HSE06 hybrid DFT predicts that SrPt2Hg3 (P6/mmm) (remark: without LO-TO splitting) has a highest phonon wavenumber at q = 0 (without LO–TO splitting) of 163 cm-1. PET-OMat-S (machine-learned potential) gives ScAgGaSn (#47) (remark: without LO-TO splitting) a highest phonon wavenumber at q = 0 (without LO–TO splitting) of 223 cm-1.